compound & space group & case & method & remark & result \\
\hline
ordered In₀.₂₅Ga₀.₇₅P₀.₇₅As₀.₂₅ & Pm, no. 6 & - & r2SCAN & - & conduction-band effective mass 0.12 m_0 \\
Cs₂SiH₆ & Fm3̄m, no. 225 & Al-for-Si substitution, 1 in 8 & WC & - & computed maximum gap around the Fermi energy 2.251 eV; computed energy of the lowest unoccupied state relative to the highest occupied state 0.000 eV \\
PdCu2Au4 & P4/mmm & - & SevenNet-l3i5 (machine-learned potential) & - & E_mix (ref. PdAu₆ and PdCu₆, both P4/mmm) -45.68 meV per atom \\
Ti₄NbN₄ & I4/m, no. 87 & (100) surface plane, 13.3 Å film & HSE03 & doubtful: it includes the strain energy of another functional's geometry & surface energy σ 2.38 J/m² \\